{"formula": "amorphous Ga-Zn oxide (Ga:Zn = 2:1)", "case": "defect-free", "xc": "LAK ΔSCF on r2SCAN geometries", "remark": "such values missed their lab check; a learned potential made the glass", "change in the mean O 1s − Zn 2p binding-energy difference relative to crystalline ZnO, highest of 8 quenched samples [eV]": 0.14, "sample-to-sample variation (1σ) of the shift in the average O 1s minus Zn 2p binding-energy separation for 8 quenched samples [eV]": 0.08}